[r2SCAN on r2SCAN+rVV10 geometries] non-crystalline SiO2 carrying 4.1 OH per nm² of surface, C atom (in C4H13N2Si; bonded to 3 H and N; one of 4 alike) of the adsorbed product of the step O-H* + SiH(NMe2)3 → O-SiH(NMe2)2* + HNMe2, adsorption density 0.69 nm⁻² (remark: one small patch, and a learned potential made the glass; the surface is metastable, as it has a lower form; the product may have lower forms): ground-state q_Bader(C) = 0.37 e, net Bader charge of the core-ionized carbon atom, core-hole charge included = -0.76 e, Bader electron gain ΔN of the adsorbate in response to core ionization (overestimates the transferred charge) = 0.06, initial-state C 1s CLS range over like atoms (max − min) = 0.43 eV